amorphous InZnO_x (In/Zn = 1/2), Zn atom (bonded to 3 O; to 4 O without the defect; 2.71 Å from the defect) at an O vacancy (charge 0; the missing O was bonded to 1 In and 3 Zn; nearest metals Zn at 1.7 Å, In at 2.4 Å, Zn at 2.4 Å, Zn at 2.7 Å and Zn at 3.0 Å) / HSE06 on r2SCAN geometries (remark: such values missed their lab check; a learned potential made the glass) / quadrupole coupling C_Q of ⁶⁷Zn 55.0 MHz
amorphous In-Ga-Zn-O (In:Ga:Zn = 1:3:6), 12 O atoms (those within 4 Å of the defect) at an O vacancy (charge 0; the missing O was bonded to 1 Ga and 3 Zn; nearest metals Ga at 1.6 Å, Zn at 1.7 Å, Zn at 1.8 Å, Zn at 2.7 Å and Zn at 3.0 Å) / r2SCAN meta-GGA (remark: not checked against measurements; a learned potential made the glass) / mean initial-state O 1s binding-energy shift (relative to the same atoms without the defect) -0.04 eV
α-cristobalite SiO2(101) with a single-silanol surface concentration of 4.9 × 10¹⁴ cm⁻², reaction O-AlMe2* + H2O2 → O-AlMe(OOH)* + CH4 (co-reactant's ligand exchange; following O-H* + AlMe3 → O-AlMe2* + CH4; the grafted Al is bonded to one O and one OH of the surface), 1.63 nm² surface cell / transition-state theory on RPBE//r2SCAN+rVV10 (remark: r2SCAN+rVV10 missed its lab check on barriers) / log10 of the rate of crossing the barrier in s⁻¹ (from the gas at 1 Torr, per free site, 100 °C) -3.1 / log10 of the rate of crossing the barrier in s⁻¹ (from the gas at 1 Torr, per free site, 200 °C) -2.1 / log10 of the rate of crossing the barrier in s⁻¹ (from the gas at 1 Torr, per free site, 300 °C) -1.5 / log10 of the rate of crossing the barrier in s⁻¹ (from the gas at 1 Torr, per free site, 400 °C) -1.0 / log10 of the rate constant of crossing the barrier in s⁻¹ (from the adsorbed state, 100 °C) 4.0 / log10 of the rate constant of crossing the barrier in s⁻¹ (from the adsorbed state, 200 °C) 5.8
gallium phosphide (space group F-43m), B replacing Ga at the coherent twin interface with (111) twin plane, rotational twin, charge state 0 / r2SCAN (VASP) / relaxation volume (far from the fault) -20.9 Å³